Within DFT (r2SCAN), V_Cu^0 (next to 3 Cu, 8 Ni and 1 Ta) in monoclinic TaNi6Cu5 (P2/m) (24-atom simulation cell, with respect to the elemental phases) is found to have a formation energy E_f of 1.75 eV.

A neutral Cu vacancy (next to 10 Cu) in CaCu11Si (P-1) (26-atom cell, from the pure elements) was studied in vdW-DF2 (remark: doubtful: it includes the strain energy of another functional's geometry), where its formation energy E_f equals -0.02 eV.